crystal, symmetry, functional, magnetic moment [μ_B/atom]
NiCaSrBa2, "P4/mmm, tetragonal", r2SCAN, 0.00